formula & case & theory & remark & σ$_{surf}$ along the 6.20 Å cell vector (tension-positive convention) [N/m] & tension-positive surface stress at right angles to the cell's 6.20 Å side [N/m] & surface shear stress magnitude along the 6.20 Å cell vector [N/m] \\
\hline
(0001) slab in vacuum with 6 cation layers cleaved from bulk wurtzite AlN (space group P6_3mc) & 2×2 cell, with 3 × (F⁻ added on the positive face and H⁺ added on the negative face) per 33 Å² cell & r2SCAN+rVV10 & not checked against measurements & 2.01 & 0.29 & 0.01 \\